According to r2SCAN, BaSrLa2Pt8 (Immm) has a volume per atom of 24.0 Å^3/atom. According to r2SCAN, tetragonal SbTiZn5 (P4/mmm, #123) has a volume per atom of 17.2 Å^3/atom.